Within DFT (PBEsol), the (100) surface of Ag2CuSn [Pmn21] (6.9 Å film) is found to have a surface formation energy of 0.85 J m-2.
A neutral vacancy on the Te sublattice (V_Te) (site 9 of 9) in triclinic BiSbTe3 [P1] (30-atom simulation cell) was studied in r2SCANh, where its theoretical widest band gap in the vicinity of the Fermi level equals 0.712 eV and its theoretical electronic gap between occupied and empty levels equals 0.712 eV.
Within DFT (PBEsol), a neutral Hf-on-Zr antisite in HfZrO4 [P21] (24-atom cell) is found to have an average outward relaxation of the first-neighbor shell around the defect of -0.015 Å and a largest atomic shift in the host crystal of 0.021 Å.
Within DFT-LDA, a neutral native Li interstitial (Li_i) in rhombohedral Li8PbO6 (octalithium plumbate) [R-3] (30-atom simulation cell) (remark: doubtful) is found to have a total spin moment per cell of 0.000 μ_B and a maximum site-projected spin moment of 0.000 μ_B.